Within r2SCAN+rVV10, HfCl4 adsorbed on a full inhibitor layer of butanethiol (bound by BuSH + OH* → C4H9S* + H2O; 3.3 per nm²), less one molecule per cell, on a-HfO₂ slab with 6.7 surface OH per nm² (1.19 nm² cell) (remark: one patch of a glass that a learned potential made) is found to have a nearest-neighbor distance from the molecule's Cl to surface Hf of 2.84 Å, a nearest-neighbor distance from the molecule's Hf to surface O of 2.01 Å, a height of the precursor's Hf relative to the undisturbed layer's topmost non-H atom of -0.1 Å and an adsorbate net charge from Bader analysis of -0.12 e.